First-principles data

We ran DFT (r2SCAN) on F interstitial in low-density amorphous InGaZnO₄ (5.53 g/cm³) (q = -1, fluoride, d(F–Zn) = 2.01 Å, d(F–In) = 2.06 Å) (remark: a learned potential made the glass) and found that its wavenumber of the highest harmonic normal mode of the defect in a frozen host is 413 cm^-1 and its net charge on that F (Bader partitioning) is -0.76 e.
When fluorine incorporated in place of oxygen in an amorphous oxide of In, Ga and Zn in the atomic ratio 1:2:1 (charge -1, as a fluoride ion, with two electrons trapped near it, with F bonded to Zn at 2.03 Å, Zn at 2.07 Å, Zn at 2.14 Å) is calculated with DFT (r2SCAN) (remark: a learned potential made the glass; in a larger cell the conduction band may take its electrons), the wavenumber of the highest harmonic normal mode of the defect in a frozen host is 328 cm^-1 and the net charge on that F (Bader partitioning) is -0.80 e.
We ran DFT (r2SCAN) on fluorine incorporated in place of oxygen in an amorphous oxide of In, Ga and Zn in the atomic ratio 4:2:3 (charge -1, as a fluoride ion, with two electrons trapped near it, with F bonded to In at 2.14 Å, Zn at 2.20 Å, In at 2.23 Å) (remark: a learned potential made the glass; in a larger cell the conduction band may take its electrons) and found that its wavenumber of the highest harmonic normal mode of the defect in a frozen host is 396 cm^-1 and its net charge on that F (Bader partitioning) is -0.82 e.
We ran DFT (r2SCAN) on amorphous indium gallium oxide (1:5 In:Ga) with one O replaced by F (total charge +1, fluoride configuration, first shell of F: 3 Ga at 1.93, 2.08 and 2.31 Å) (remark: a learned potential made the glass) and found that its wavenumber of the highest harmonic normal mode of the defect in a frozen host is 406 cm^-1 and its net charge on that F (Bader partitioning) is -0.79 e.
We ran DFT (r2SCAN) on fluorine incorporated in place of oxygen in an amorphous oxide of In, Ga and Zn in the atomic ratio 1:4:1 (charge -1, as a fluoride ion, with two electrons trapped near it, with F bonded to In at 2.04 Å, Zn at 2.06 Å) (remark: a learned potential made the glass; the ion has left its site, so it's more like an interstitial near a neutral vacancy) and found that its wavenumber of the highest harmonic normal mode of the defect in a frozen host is 498 cm^-1 and its net charge on that F (Bader partitioning) is -0.79 e.
We ran DFT (r2SCAN) on O_i defect in amorphous In-Ga-Zn oxide, cation ratio In:Ga:Zn = 2:3:1 (charge -2, as an oxide ion, with O bonded to Ga at 1.96 Å, In at 2.14 Å, In at 2.14 Å) (remark: a learned potential made the glass) and found that its wavenumber of the highest harmonic normal mode of the defect in a frozen host is 535 cm^-1 and its net charge on that O (Bader partitioning) is -1.31 e.
When Cl_i defect in amorphous In-Ga-Zn oxide, cation ratio In:Ga:Zn = 1:3:2 (charge -1, as a chloride ion, with Cl bonded to Zn at 2.52 Å, Ga at 2.59 Å, Ga at 2.64 Å, In at 2.93 Å) is calculated with DFT (r2SCAN) (remark: a learned potential made the glass), the wavenumber of the highest harmonic normal mode of the defect in a frozen host is 233 cm^-1 and the net charge on that Cl (Bader partitioning) is -0.69 e.
When a water molecule taken up intact or as two OH groups by an amorphous oxide of indium, gallium and zinc in the atomic ratio 4:1:1 (charge 0, as two hydroxyls, with O bonded to Zn at 2.08 Å, In at 2.26 Å, In at 2.26 Å, and O bonded to In at 2.09 Å, In at 2.17 Å) is calculated with DFT (r2SCAN) (remark: a learned potential made the glass), the wavenumber of the highest harmonic normal mode of the defect in a frozen host is 3702 cm^-1 and the Bader charge averaged over those O atoms is -1.25 e.
We ran DFT (r2SCAN) on interstitial F in amorphous In-Ga-Zn oxide (In:Ga:Zn = 5:1:6) (charge -1, as a fluoride ion, with F bonded to Zn at 2.07 Å, Zn at 2.11 Å, In at 2.20 Å) (remark: a learned potential made the glass) and found that its wavenumber of the highest harmonic normal mode of the defect in a frozen host is 366 cm^-1 and its net charge on that F (Bader partitioning) is -0.80 e.
We ran DFT (r2SCAN) on F_i defect in amorphous In-Ga-Zn oxide, cation ratio In:Ga:Zn = 2:1:1 (charge -1, as a fluoride ion, with F bonded to In at 2.15 Å, Zn at 2.23 Å, In at 2.24 Å) (remark: a learned potential made the glass) and found that its wavenumber of the highest harmonic normal mode of the defect in a frozen host is 372 cm^-1 and its net charge on that F (Bader partitioning) is -0.80 e.
When F on O's site in amorphous In-Ga-Zn oxide (In:Ga:Zn = 3:1:1) (charge -1, as a fluoride ion, with two electrons trapped near it, with F bonded to Zn at 1.98 Å, In at 2.22 Å) is calculated with DFT (r2SCAN) (remark: a learned potential made the glass; the ion has left its site, so it's more like an interstitial near a neutral vacancy; in a larger cell the conduction band may take its electrons), the wavenumber of the highest harmonic normal mode of the defect in a frozen host is 395 cm^-1 and the net charge on that F (Bader partitioning) is -0.81 e.
We ran DFT (r2SCAN) on the O-site Cl dopant in a-Ga₂O₃ (charge +1, as a chloride ion, with Cl bonded to Ga at 2.31 Å, Ga at 2.34 Å, Ga at 2.51 Å) (remark: a learned potential made the glass) and found that its wavenumber of the highest harmonic normal mode of the defect in a frozen host is 346 cm^-1 and its net charge on that Cl (Bader partitioning) is -0.64 e.
We ran DFT (r2SCAN) on nitrogen incorporated in place of oxygen in an amorphous oxide of In, Ga and Zn in the atomic ratio 1:1:4 (charge -1, as a nitride ion, with N bonded to Zn at 2.00 Å, Zn at 2.00 Å, Zn at 2.03 Å, Zn at 2.07 Å, Zn at 2.15 Å) (remark: a learned potential made the glass) and found that its wavenumber of the highest harmonic normal mode of the defect in a frozen host is 561 cm^-1 and its net charge on that N (Bader partitioning) is -1.55 e.
When F interstitial in amorphous In-Zn-O (In:Zn = 1:2) (total charge -1, fluoride configuration, first shell of F: 3 Zn at 1.97, 2.05 and 2.40 Å) is calculated with DFT (r2SCAN) (remark: a learned potential made the glass), the wavenumber of the highest harmonic normal mode of the defect in a frozen host is 370 cm^-1 and the net charge on that F (Bader partitioning) is -0.79 e.
When amorphous indium zinc oxide (1:5 In:Zn) with one O replaced by Cl (charge -1, as a chloride ion, with two electrons trapped near it, with Cl bonded to Zn at 2.29 Å, Zn at 2.44 Å, Zn at 2.49 Å, In at 2.84 Å) is calculated with DFT (r2SCAN) (remark: a learned potential made the glass; in a larger cell the conduction band may take its electrons), the wavenumber of the highest harmonic normal mode of the defect in a frozen host is 252 cm^-1 and the net charge on that Cl (Bader partitioning) is -0.67 e.
We ran DFT (r2SCAN) on amorphous indium zinc oxide (1:1 In:Zn) with one O replaced by F (charge -1, as a fluoride ion, with two electrons trapped near it, with F bonded to Zn at 1.97 Å, Zn at 2.07 Å, In at 2.44 Å) (remark: a learned potential made the glass; in a larger cell the conduction band may take its electrons; the ion has left its site, so it's more like an interstitial near a neutral vacancy) and found that its wavenumber of the highest harmonic normal mode of the defect in a frozen host is 352 cm^-1 and its net charge on that F (Bader partitioning) is -0.81 e.
We ran DFT (r2SCAN) on oxygen interstitial (O_i) in amorphous In₂O₃ (charge -2, as an oxide ion, with O bonded to In at 2.13 Å, In at 2.19 Å, In at 2.21 Å) (remark: a learned potential made the glass) and found that its wavenumber of the highest harmonic normal mode of the defect in a frozen host is 469 cm^-1 and its net charge on that O (Bader partitioning) is -1.25 e.
We ran DFT (r2SCAN) on amorphous indium zinc oxide (5:1 In:Zn) with one O replaced by F (total charge +1, fluoride configuration, first shell of F: 3 In at 2.22, 2.29 and 2.34 Å) (remark: a learned potential made the glass) and found that its wavenumber of the highest harmonic normal mode of the defect in a frozen host is 342 cm^-1 and its net charge on that F (Bader partitioning) is -0.81 e.
We ran DFT (r2SCAN) on amorphous gallium zinc oxide (1:1 Ga:Zn) with one O replaced by F (charge +1, as a fluoride ion, with F bonded to Ga at 1.94 Å, Ga at 1.98 Å, Zn at 2.43 Å) (remark: a learned potential made the glass) and found that its wavenumber of the highest harmonic normal mode of the defect in a frozen host is 391 cm^-1 and its net charge on that F (Bader partitioning) is -0.79 e.
We ran DFT (r2SCAN) on amorphous gallium zinc oxide (2:1 Ga:Zn) with one O replaced by Cl (charge -1, as a chloride ion, with two electrons trapped near it, with Cl bonded to Ga at 2.23 Å, Zn at 2.44 Å) (remark: a learned potential made the glass) and found that its wavenumber of the highest harmonic normal mode of the defect in a frozen host is 326 cm^-1 and its net charge on that Cl (Bader partitioning) is -0.64 e.
We ran DFT (r2SCAN) on amorphous indium gallium oxide (3:1 In:Ga) with one O replaced by Cl (charge -1, as a chloride ion, with two electrons trapped near it, with Cl bonded to Ga at 2.31 Å, In at 2.51 Å) (remark: a learned potential made the glass; in a larger cell the conduction band may take its electrons; the ion has left its site, so it's more like an interstitial near a neutral vacancy) and found that its wavenumber of the highest harmonic normal mode of the defect in a frozen host is 298 cm^-1 and its net charge on that Cl (Bader partitioning) is -0.65 e.
When amorphous gallium zinc oxide (5:1 Ga:Zn) with one O replaced by F (charge state +1, F⁻ ion bound to Ga (1.91 Å) and Ga (1.96 Å)) is calculated with DFT (r2SCAN) (remark: a learned potential made the glass), the wavenumber of the highest harmonic normal mode of the defect in a frozen host is 456 cm^-1 and the net charge on that F (Bader partitioning) is -0.80 e.
When F interstitial in amorphous In-Zn-O (In:Zn = 2:1) (charge state -1, F⁻ ion bound to In (2.17 Å) and In (2.24 Å)) is calculated with DFT (r2SCAN) (remark: a learned potential made the glass), the wavenumber of the highest harmonic normal mode of the defect in a frozen host is 340 cm^-1 and the net charge on that F (Bader partitioning) is -0.80 e.
When one added water molecule (whole or as two hydroxyls) in amorphous In-Ga-Zn oxide (In:Ga:Zn = 3:2:1) (charge 0, as two hydroxyls, with O bonded to Ga at 1.96 Å, In at 2.11 Å, and O bonded to Ga at 2.01 Å, Zn at 2.15 Å, In at 2.28 Å) is calculated with DFT (r2SCAN) (remark: a learned potential made the glass), the wavenumber of the highest harmonic normal mode of the defect in a frozen host is 3506 cm^-1 and the Bader charge averaged over those O atoms is -1.29 e.